Formula & Case & Functional & Remark & Result \\
\hline
NH3-mediated Si–O bond scission in the SiO2 model cluster Si(OSiH3)F2-OSiH3 in water & explicit solvation by 3 further H2O, 1 mol dm⁻³ etchant, by an associative mechanism & ωB97M-V/SMD//B3LYP-D4 & this method missed its lab check & free energy of the pre-reaction complex with respect to the isolated reactants at 25 °C 32.6 kJ mol⁻¹; Gibbs free energy of the first transition state (Si-N bond formation) relative to the separated reactants at 25 °C 45.3 kJ mol⁻¹; relative Gibbs energy of intermediate 1 (adduct, 25 °C, separated reactants = 0) 14.1 kJ mol⁻¹; Gibbs free energy of TS2 (Si–O bond formation) relative to the separated reactants at 25 °C 37.6 kJ mol⁻¹; free energy of intermediate 2 (an adduct) with respect to the isolated reactants at 25 °C 19.3 kJ mol⁻¹; ΔG(separated reactants → TS3) at 25 °C with 3 H transfers in TS3 49.2 kJ mol⁻¹ \\
the aqueous cleavage of the P-O bond of PO(OH)2-OSi(OH)3 (a cluster model of phosphosilicate glass) by HF & 3 further explicit waters, etchant at 1 mol/L, associative path & ωB97M-V/C-PCM//B3LYP-D4 & this method missed its lab check & free energy of the pre-reaction complex with respect to the isolated reactants at 25 °C 10.2 kJ mol⁻¹; Gibbs free energy of the first transition state (P-F bond formation and H transfer) relative to the separated reactants at 25 °C 74.7 kJ mol⁻¹; ΔG(INT) vs. separated reactants (adduct, 25 °C) 56.6 kJ mol⁻¹; ΔG(separated reactants → TS2) for P–O bond cleavage with 2 transfers of H at 25 °C 107.0 kJ mol⁻¹; ΔG of the product complex vs. separated reactants (25 °C) 16.7 kJ mol⁻¹ \\
reaction of the OH⁻ anion with Si(OH)3–OSi(OH)3 (model compound for SiO2) that cleaves the Si–O linkage in water & explicit solvation by 2 further H2O, 1 mol dm⁻³ etchant, by an associative mechanism & r2SCAN-D4/SMD//B3LYP-D4 & this method missed its lab check & free energy of the pre-reaction complex with respect to the isolated reactants at 25 °C -46.3 kJ mol⁻¹; Gibbs free energy of the first transition state (Si-O bond formation and H transfer) relative to the separated reactants at 25 °C -2.1 kJ mol⁻¹; ΔG(INT) vs. separated reactants (adduct, 25 °C) -13.5 kJ mol⁻¹; Gibbs energy at 25 °C of the second transition state, where the silicon–oxygen bond breaks, referenced to infinitely separated reactants 0.9 kJ mol⁻¹; ΔG of the product complex vs. separated reactants (25 °C) -38.0 kJ mol⁻¹ \\
Si–Si bond breaking by HF attack on Si(OH)3-SiH3 in water (cluster model for Si) & explicit solvation by 2 further H2O, 1 mol dm⁻³ etchant, by an associative mechanism & LC-ωPBE-D3(BJ)/SMD//B3LYP-D4 & this method missed its lab check & free energy of the pre-reaction complex with respect to the isolated reactants at 25 °C 20.9 kJ mol⁻¹; first transition-state Gibbs energy referenced to infinitely separated reactants (silicon–fluorine bond formation and 2 hydrogen transfers, 25 °C) 60.5 kJ mol⁻¹; ΔG(INT) vs. separated reactants (adduct, 25 °C) 54.2 kJ mol⁻¹; Gibbs free energy of TS2 (Si–Si cleavage with 2 H transfers) relative to the separated reactants at 25 °C 105.2 kJ mol⁻¹; ΔG of the product complex vs. separated reactants (25 °C) -103.8 kJ mol⁻¹ \\
reaction [In(OH)3–NH2]⁻(aq) + HF(aq) (In–N cleavage, cluster model of InN in alkali) & 3 additional explicit water molecules, 1 M etchant, pathway in which the metal first binds the incoming group & PBE0-D3(BJ)/SMD//B3LYP-D4 & this method missed its lab check; includes the metal's uptake of water; the metal may hold too few waters & free energy of the pre-reaction complex with respect to the isolated reactants at 25 °C -82.8 kJ mol⁻¹; Gibbs free energy of the first transition state (In-F bond formation) relative to the separated reactants at 25 °C -59.5 kJ mol⁻¹; ΔG of the intermediate vs. separated reactants (bond intact, new ligand other than H2O on the metal, 25 °C) -95.5 kJ mol⁻¹; Gibbs energy at 25 °C of the second transition state, where the indium–nitrogen bond breaks, referenced to infinitely separated reactants -60.0 kJ mol⁻¹; ΔG of the product complex vs. separated reactants (25 °C) -62.0 kJ mol⁻¹ \\
HF2⁻-induced Si–C bond scission in SiF3–CH3 (low-k OSG cluster model) in aqueous solution & explicit solvation by 6 further H2O, 1 mol dm⁻³ etchant, by an associative mechanism & ωB97M-V/SMD//B3LYP-D4 & this method missed its lab check & free energy of the pre-reaction complex with respect to the isolated reactants at 25 °C 32.2 kJ mol⁻¹; relative Gibbs energy of intermediate 1 (adduct, 25 °C, separated reactants = 0) 10.2 kJ mol⁻¹; G(TS2) − G(separated reactants) for the Si–F bond-forming and H-transfer step at 25 °C 33.2 kJ mol⁻¹; free energy of intermediate 2 (an adduct) with respect to the isolated reactants at 25 °C 22.1 kJ mol⁻¹; Gibbs energy of the third transition state relative to the separated reactants (Si-C breaks and H transfer, 25 °C) 112.5 kJ/mol; ΔG of the product complex vs. separated reactants (25 °C) -89.5 kJ mol⁻¹ \\
the aqueous cleavage of the Hf-N bond of Hf(NH2)3-NHHf(NH2)3 (a cluster model of a nitrogen-rich nitride of Hf) by acid hydrolysis with H3O⁺ & 3 further explicit waters, etchant at 1 mol/L, hydrolysis & ωB97M-V/C-PCM//B3LYP-D4 & this method missed its lab check; includes the metal's uptake of water; the metal may hold too few waters; forms with a further bridge, which can be much lower, were left out & free energy of the pre-reaction complex with respect to the isolated reactants at 25 °C -478.2 kJ mol⁻¹; free energy barrier to Hf–N bond breaking measured from the isolated reactants at 25 °C -444.3 kJ mol⁻¹; ΔG of the product complex vs. separated reactants (25 °C) -449.9 kJ mol⁻¹ \\
the aqueous oxidation of the Ge-Si bond of GeH2(OH)-SiH3 (a cluster model of SiGe) by peracetic acid & 3 further explicit waters, etchant at 1 mol/L, multistep oxidation & r2SCAN-D4/SMD//B3LYP-D4 & this method missed its lab check & free energy of the pre-reaction complex with respect to the isolated reactants at 25 °C 19.2 kJ mol⁻¹; Gibbs free energy of the first transition state (Si-O bond formation) relative to the separated reactants at 25 °C 66.9 kJ mol⁻¹; ΔG (separated reactants → intermediate, bond uncleaved, T = 25 °C) 47.8 kJ mol⁻¹; Gibbs energy of the second transition state relative to the separated reactants (Ge-O forms, Ge-Si breaks, O-O breaks and 2 H transfers, 25 °C) 38.7 kJ/mol; ΔG of the product complex vs. separated reactants (25 °C) -424.2 kJ mol⁻¹ \\